Simulation summary

According to HSE06, clausthalite (PbSe) has a theoretical smallest direct gap of 0.72 eV. Measurements on it find a smallest direct gap of 0.29 eV (rocksalt, 300 K).

At the HSE06 level, Br2Cl2Mo (space group No. 71) shows a theoretical smallest direct gap of 0.84 eV.